First-principles data

We ran HSE06 ΔSCF on r2SCAN+rVV10 geometries on a surface O atom (bonded to Ga, Zn and In; 2.1 Å below the surface's top heavy atom) of bare amorphous InGaZnO4 (remark: its lab check passed, but had no case like this; one small patch, and a learned potential made the glass) and found that its O 1s binding energy (referenced to the vacuum level, calibrated to one measured line) is 536.52 eV and its binding energy offset of the oxygen 1s photoemission peak from the substrate's own peak is 0.48 eV.
We ran r2SCAN+rVV10 on H₂S on an amorphous SiO₂ film surface with [OH] = 4.1 nm⁻² (adsorbed as the whole molecule, 0.69 per square nanometre) (remark: this method missed its lab check; one small patch, and a learned potential made the glass; the surface is metastable, as it has a lower form) and found that its energy of adsorption, negative when adsorption is favorable is -0.50 eV.
When the reaction Ru(acac)2(CO)2* → Ru(CH3C(O)CHC(CH2)O)(acac)(CO)2* + H* on Ru(0001) precovered with 15.7 Si per nm² (1.59 nm² cell, acac: acetylacetonate) is calculated with optB88-vdW//rev-vdW-DF2 (remark: the same calculation in rev-vdW-DF2 missed its lab check on clean surfaces' barriers; the search may have missed a lower arrangement of the layer; the barrier may be too low, as DFT didn't follow the whole path), the activation energy from the adsorbed reactant is 0.66 eV and the transition-state energy referenced to the vapour-phase reactant is -0.43 eV.